Calculations on the (023) surface of WTe5 (Cmcm) with r²SCAN+rVV10 yield a work function of 4.51 eV.

With r2SCAN, we obtain for a trigonal Bi$_3$O$_3$S(11$\bar{2}$1) slab (P$\bar{3}$1m) (remark: perhaps lowered by a distortion) a surface energy of 0.23 J/m².

With r2SCAN, we obtain for CoRuSi3 (P-4c2) a formation energy of -0.33 eV per atom.

With r2SCAN, we obtain for orthorhombic beryllium iodide (BeI$_2$) (Pna2$_1$) a density of 4.33 g/cm³, an energy above competing phases of 20 meV/atom and a cohesive energy of 2.75 eV/atom. As measured, BeI2 (phase not stated) has a density of 4.325 g/cm³ and a cohesive energy of 179.9 kcal/mol.

Calculations on MgMo2N4H2 (P-3m1) with r²SCAN+rVV10 yield a bulk modulus of 130 GPa.

With r²SCAN+rVV10, we obtain for monoclinic ZrTeS (P2$_1$/m) a net magnetic moment of 0.00 μB per atom.

Calculations on tetragonal Sn$_5$PoTe$_4$ (I4/m) with r²SCAN+rVV10 yield a formation energy of -0.25 eV per atom.

Calculations on orthorhombic CdSb$_2$ (Pna2$_1$) (temperature: 900, bands: hse06, carriers: electrons, doping: 19) with strained cells' stresses (r²SCAN) yield a longitudinal modulus, as AMSET was given it of 60 GPa.

Calculations on gamma-copper(I) iodide (gap: HSE06, wavelength: 193, period: 100, width: 30, height: 150) with an index that was given by hand (remark: with an index that was given by hand) yield a wire-grid extinction ratio at 193 nm of 58.0 dB, a wire-grid transmittance at 193 nm of 28 %, a film's refractive index n at 193 nm of 2.21 and a film's extinction coefficient k at 193 nm of 1.15.

With r²SCAN+rVV10, we obtain for orthorhombic ScZrSbTe (Pmma) a density of 6.34 g/cm³, an energy above competing phases of 88 meV/atom, a cohesive energy of 4.94 eV/atom and a states at Fermi level of 0.67 per eV per atom.

Calculations on orthorhombic AcHg$_2$ (Imma) with isotropic Eliashberg theory in r²SCAN yield a superconducting temperature by isotropic Eliashberg theory in r2SCAN of 3.6 K.

With HSE06, we obtain for InSb2S4Cl (C2/m) a calculated least direct gap of 1.94 eV and a calculated band gap with spin-orbit coupling of 1.85 eV.

Calculations on trigonal BaCaMgCd$_6$P$_6$ (P312) with r2SCAN yield a net magnetic moment of 0.00 μB per atom.

Calculations on GaCrF6 (R-3) with r²SCAN+U yield a calculated least direct gap of 3.60 eV and a calculated band gap with spin-orbit coupling of 3.60 eV.

With r2SCAN, we obtain for cubic LiTaIr$_2$ (Fm$\bar{3}$m) a volume of 14.3 Å³ per atom.

Calculations on tetragonal Sr$_2$AgCu$_2$V$_3$O$_{12}$ (I4$_1$/a) (temperature: 400) with Boltzmann equation in r²SCAN+U (remark: without scattering by spins) yield a mean lattice thermal conductivity at 400 K by the Boltzmann equation in r2SCAN+U of 1.05 W/(m K), a lattice thermal conductivity in its worst direction at 400 K by the Boltzmann equation in r2SCAN+U of 0.91 W/(m K) and a ratio of the best direction's lattice thermal conductivity to the worst's at 400 K by the Boltzmann equation in r2SCAN+U of 1.23.